We ran B2GP-PLYP-D3(BJ)//ωB97X-D3(BJ) on gaseous GaMe2(tBu) (name: (tert-butyl)dimethylgallium) (remark: not checked against measurements) and found that its IP_ad is 7.49 eV.

When gaseous pyrimidine is calculated with ωB97M-V//ωB97X-D3(BJ) (remark: not checked against measurements), the adiabatic ionisation energy to the rearranged cation is 9.33 eV.